Task: estimate the DFT-r2SCAN result for Mn2Al13 (P-1).
Answer: Drude plasma frequency 3.25 eV, r.m.s. Fermi speed 4.15 ×10⁵ m/s, bulk resistivity × electron mean free path 21.0 ×10⁻¹⁶ Ω m², smallest principal plasma frequency 2.87 eV, maximum plasma energy ħω_p 3.65 eV and resistivity–mean free path product along the best axis 17.1 ×10⁻¹⁶ Ω m²

Q: What does DFT-r2SCAN give for LaY6Pd3 (Cmc2_1)?
A: The Drude plasma frequency is 1.05 eV, the r.m.s. Fermi speed is 1.24 ×10⁵ m/s, the bulk resistivity × electron mean free path is 59.6 ×10⁻¹⁶ Ω m², the smallest principal plasma frequency is 0.84 eV, the maximum plasma energy ħω_p is 1.36 eV and the resistivity–mean free path product along the best axis is 38.9 ×10⁻¹⁶ Ω m².

Task: estimate the DFT-r2SCAN result for SrMg2Zn4 (I4/mmm).
Answer: Drude plasma frequency 4.90 eV, r.m.s. Fermi speed 8.90 ×10⁵ m/s, bulk resistivity × electron mean free path 19.0 ×10⁻¹⁶ Ω m², smallest principal plasma frequency 4.78 eV, maximum plasma energy ħω_p 5.12 eV and resistivity–mean free path product along the best axis 17.7 ×10⁻¹⁶ Ω m²

Q: What does DFT-r2SCAN give for BaIr2Al5 (Immm)?
A: The Drude plasma frequency is 4.18 eV, the r.m.s. Fermi speed is 5.97 ×10⁵ m/s, the bulk resistivity × electron mean free path is 17.7 ×10⁻¹⁶ Ω m², the smallest principal plasma frequency is 2.98 eV, the maximum plasma energy ħω_p is 5.31 eV and the resistivity–mean free path product along the best axis is 10.9 ×10⁻¹⁶ Ω m².

Task: estimate the DFT-r2SCAN result for LaAuGa3 (I4mm).
Answer: Drude plasma frequency 4.24 eV, r.m.s. Fermi speed 7.48 ×10⁵ m/s, bulk resistivity × electron mean free path 21.7 ×10⁻¹⁶ Ω m², smallest principal plasma frequency 4.02 eV, maximum plasma energy ħω_p 4.35 eV and resistivity–mean free path product along the best axis 20.7 ×10⁻¹⁶ Ω m²

Q: What does DFT-r2SCAN give for Hf4Al3 (P6/mmm)?
A: The Drude plasma frequency is 3.57 eV, the r.m.s. Fermi speed is 5.30 ×10⁵ m/s, the bulk resistivity × electron mean free path is 21.6 ×10⁻¹⁶ Ω m², the smallest principal plasma frequency is 2.82 eV, the maximum plasma energy ħω_p is 4.72 eV and the resistivity–mean free path product along the best axis is 12.5 ×10⁻¹⁶ Ω m².

Task: estimate the DFT-r2SCAN result for TaNi15Ge4 (P4/mmm).
Answer: Drude plasma frequency 1.94 eV, r.m.s. Fermi speed 2.97 ×10⁵ m/s, bulk resistivity × electron mean free path 39.9 ×10⁻¹⁶ Ω m², smallest principal plasma frequency 1.27 eV, maximum plasma energy ħω_p 2.20 eV and resistivity–mean free path product along the best axis 30.5 ×10⁻¹⁶ Ω m²

Q: What does DFT-r2SCAN give for Ba6AgAu3 (P21/m)?
A: The Drude plasma frequency is 1.71 eV, the r.m.s. Fermi speed is 2.75 ×10⁵ m/s, the bulk resistivity × electron mean free path is 49.8 ×10⁻¹⁶ Ω m², the smallest principal plasma frequency is 1.43 eV, the maximum plasma energy ħω_p is 1.96 eV and the resistivity–mean free path product along the best axis is 40.6 ×10⁻¹⁶ Ω m².

Q: What does DFT-r2SCAN give for Ca2MgPd5Ga2 (P4/mbm)?
A: The Drude plasma frequency is 4.35 eV, the r.m.s. Fermi speed is 6.03 ×10⁵ m/s, the bulk resistivity × electron mean free path is 17.8 ×10⁻¹⁶ Ω m², the smallest principal plasma frequency is 3.52 eV, the maximum plasma energy ħω_p is 5.66 eV and the resistivity–mean free path product along the best axis is 11.1 ×10⁻¹⁶ Ω m².

Q: What does DFT-r2SCAN give for PuGe3 (Pm-3m)?
A: The Drude plasma frequency is 4.05 eV, the r.m.s. Fermi speed is 3.73 ×10⁵ m/s and the bulk resistivity × electron mean free path is 13.4 ×10⁻¹⁶ Ω m².

Task: estimate the DFT-r2SCAN result for Ba2Pd6AuSi (C2/m).
Answer: Drude plasma frequency 3.26 eV, r.m.s. Fermi speed 5.33 ×10⁵ m/s, bulk resistivity × electron mean free path 25.4 ×10⁻¹⁶ Ω m², smallest principal plasma frequency 2.77 eV, maximum plasma energy ħω_p 3.67 eV and resistivity–mean free path product along the best axis 19.8 ×10⁻¹⁶ Ω m²

Task: estimate the r2SCAN+rVV10 result for SiBiP (Cc).
Answer: Drude plasma frequency 5.13 eV, r.m.s. Fermi speed 13.9 ×10⁵ m/s, bulk resistivity × electron mean free path 26.0 ×10⁻¹⁶ Ω m², smallest principal plasma frequency 0.37 eV, maximum plasma energy ħω_p 6.55 eV and resistivity–mean free path product along the best axis 16.3 ×10⁻¹⁶ Ω m²